Simulation summary

[r2SCAN+rVV10 shifted to the HSE06 gap] Cl12Re2S (No. 11): calculated onset above band gap = 0.04 eV, onset of direct absorption at 10 per μm = 2.95 eV, direct absorption at 589 nm = 0.00 per μm, efficiency of an ideal solar cell 0.5 μm thick by direct absorption = 9.6 %
[r2SCAN+rVV10 shifted to the HSE06 gap] Cs3SmTb2Te6 (No. 12) (remark: 4f levels left out): calculated onset above band gap = 0.86 eV, onset of direct absorption at 10 per μm = 2.82 eV, direct absorption at 589 nm = 0.00 per μm, efficiency of an ideal solar cell 0.5 μm thick by direct absorption = 5.3 %
[r2SCAN+U shifted to the HSE06 gap] Al2La3MoO9 (No. 164): calculated onset above band gap = 0.64 eV, onset of direct absorption at 10 per μm = 2.84 eV, direct absorption at 589 nm = 0.029 per μm, efficiency of an ideal solar cell 0.5 μm thick by direct absorption = 11.4 %
[r2SCAN shifted to the HSE06 gap] YTaRh2Sb2 (Pmn21): calculated onset above band gap = 0.48 eV, onset of direct absorption at 10 per μm = 2.04 eV, direct absorption at 589 nm = 13 per μm, efficiency of an ideal solar cell 0.5 μm thick by direct absorption = 18.7 %
[r2SCAN+rVV10 shifted to the HSE06 gap] K6GaP5 (Pmmn): calculated onset above band gap = 0.69 eV, onset of direct absorption at 10 per μm = 2.46 eV, direct absorption at 589 nm = 3.0 per μm, efficiency of an ideal solar cell 0.5 μm thick by direct absorption = 12.0 %
[r2SCAN shifted to the HSE06 gap] F8KNpTl2 (No. 119): calculated onset above band gap = 0.05 eV, onset of direct absorption at 10 per μm = 2.95 eV, direct absorption at 589 nm = 5.8 per μm, efficiency of an ideal solar cell 0.5 μm thick by direct absorption = 20.7 %
[r2SCAN+rVV10 shifted to the HSE06 gap] Ca4NSbSe (No. 63): calculated onset above band gap = 0.40 eV, onset of direct absorption at 10 per μm = 2.89 eV, direct absorption at 589 nm = 1.8 per μm, efficiency of an ideal solar cell 0.5 μm thick by direct absorption = 16.9 %
[r2SCAN+rVV10 shifted to the HSE06 gap] InMnTe3Y (No. 11): calculated onset above band gap = 0.69 eV, onset of direct absorption at 10 per μm = 2.27 eV, direct absorption at 589 nm = 4.6 per μm, efficiency of an ideal solar cell 0.5 μm thick by direct absorption = 15.3 %
[r2SCAN+rVV10 shifted to the HSE06 gap] S7Sb2Zr2 (No. 44): calculated onset above band gap = 0.09 eV, onset of direct absorption at 10 per μm = 2.27 eV, direct absorption at 589 nm = 3.1 per μm, efficiency of an ideal solar cell 0.5 μm thick by direct absorption = 27.0 %
[r2SCAN+rVV10 shifted to the HSE06 gap] C18H14BrNO2 (No. 2): calculated onset above band gap = 0.03 eV, onset of direct absorption at 10 per μm = 3.16 eV, direct absorption at 589 nm = 0.00 per μm, efficiency of an ideal solar cell 0.5 μm thick by direct absorption = 4.1 %
[r2SCAN+U shifted to the HSE06 gap] Mn3F10 (P-1): calculated onset above band gap = 0.28 eV, onset of direct absorption at 10 per μm = 2.46 eV, direct absorption at 589 nm = 3.7 per μm, efficiency of an ideal solar cell 0.5 μm thick by direct absorption = 22.2 %
[r2SCAN+rVV10 shifted to the HSE06 gap] C10H12N4O (No. 13): calculated onset above band gap = 0.05 eV, onset of direct absorption at 10 per μm = 2.75 eV, direct absorption at 589 nm = 0.00 per μm, efficiency of an ideal solar cell 0.5 μm thick by direct absorption = 12.5 %